| Compound | System | Theory | Remark | Zinc-67 quadrupolar coupling C_Q [MHz] |
|---|---|---|---|---|
| amorphous InGaZnO<sub>4</sub> generated with a cooling rate of 270 K/ps | Zn atom (bonded to 4 O; 3.12 Å from the defect) at an O vacancy holding two H (charge 0; as two H on metals; the missing O was bonded to 1 In, 1 Ga and 2 Zn; nearest metals Ga at 1.9 Å, Zn at 2.1 Å, Zn at 3.1 Å, In at 3.3 Å and In at 3.4 Å) | HSE06 on r2SCAN geometries | such values missed their lab check; a learned potential made the glass; includes a lasting rearrangement of the glass | -28.2 |